r2SCAN+rVV10 gives orthorhombic HfTi2N3Cl3 (Aea2) an average volume per atom of 18.7 Å³/atom. r²SCAN gives monoclinic KLaCo2O6 (C2/c) an average volume per atom of 15.9 Å³/atom. r²SCAN predicts that Sr3Sm4O9 (C2/m) has an average volume per atom of 17.3 Å³/atom. r²SCAN predicts that K6Tl2Pb7 (P1) has an average volume per atom of 43.6 Å³/atom.